PET-OMat-S (machine-learned potential) gives Cu$_{4}$ZnSn (P$\bar{1}$) a bulk elastic modulus of 102 GPa.
PBEsol predicts that HfAuMn (I4mm) (remark: not the ground state) has a bulk elastic modulus of 147 GPa.
r²SCAN predicts that UGe$_{3}$ (Pm$\bar{3}$m) has a bulk elastic modulus of 117 GPa.
SevenNet-l3i5 (machine-learned potential) predicts that Li$_{4}$NiPtSe$_{4}$ (Cm) has a bulk elastic modulus of 37 GPa.
PBEsol predicts that RhCu5 (Cmmm) has a bulk elastic modulus of 185 GPa.
PBEsol gives CsRbNa4As2 (Pmm2) a bulk elastic modulus of 15 GPa.
Stillinger-Weber (force field) predicts that Hg$_{2}$CdSTe$_{2}$ (I$\bar{4}$m2) has a bulk elastic modulus of 49 GPa.
SevenNet-0 (machine-learned potential) gives RhAg$_{3}$Cu$_{4}$ (P2/m) a bulk elastic modulus of 121 GPa.
PET-OMat-S (machine-learned potential) predicts that V$_{6}$CrGe (P3) has a bulk elastic modulus of 185 GPa.
PET-OMat-S (machine-learned potential) predicts that Fe$_{2}$NiB$_{3}$ (R32) (remark: doubtful: the cell is unstable against strain in DFT) has a bulk elastic modulus of 250 GPa.
rVV10 predicts that ordered TiBr$_{2.5}$Cl$_{0.5}$ (Amm2) has a bulk elastic modulus of 18 GPa.
PET-MAD-S 1.6 (machine-learned potential) gives Nb3InN (Cmcm) a bulk elastic modulus of 139 GPa.